Within r2SCAN+rVV10, ZnGa3Ge2As3Te (P-3m1) is found to have a density of 5.46 g/cm³, an energy above competing phases of 92 meV/atom, a cohesive energy of 3.34 eV/atom and a states at Fermi level of 0.21 per eV per atom.
Within PBEsol, In2SeS2 (Pbcn) is found to have a density of 5.54 g/cm³, an energy above competing phases of 49 meV/atom and a states at Fermi level of 0.01 per eV per atom.
Cs2PdTl2 (I4/mmm) was studied in optB86b-vdW, where its net moment equals 0.0 μB per atom.
Within r2SCAN, Al6TeO12 (R-3) is found to have a volume of 9 Å³ per atom.
Within r2SCAN+rVV10, the (11-2) surface of Ba4Sb2Te (Cc) (remark: may be polar) is found to have a surface energy of 0.7 J/m².
Y2Cu2O2(OH)SeS (R-3m) was studied in r2SCAN+rVV10, where its shear modulus equals 34 GPa and its Young's modulus equals 90 GPa.
Within r2SCAN, CsKIn2F6 (Pc) is found to have a volume of 20 Å³ per atom.
The (112) surface of LuPa3N4 (P4/nmm) was studied in PBEsol, where its surface energy equals 2.0 J/m².
Within r2SCAN+D4, GeSi4As (R-3m) is found to have a shear modulus of 38 GPa and a Young's modulus of 92 GPa.
Within HSE06, MgSc8In22TcS48 (R3) is found to have a calculated band gap of 2.0 eV.
The (001) surface of Cs2AuH2 (P4/mnc) was studied in r2SCAN+rVV10, where its surface energy equals 0.1 J/m².
The (110) surface of RbBaPdTaO6 (F-43m) was studied in r2SCAN+rVV10, where its surface energy equals 1.6 J/m².